Task: estimate the r2SCAN result for Si substituting for Al at the Σ3 (111)[1-10] symmetric tilt grain boundary in CsCl-type NiAl (one solute atom per 0.57 nm²) (remark: not checked against measurements).
Answer: segregation energy at the most stable site, relative to a substitutional site in bulk NiAl (negative = favorable segregation) -0.17 eV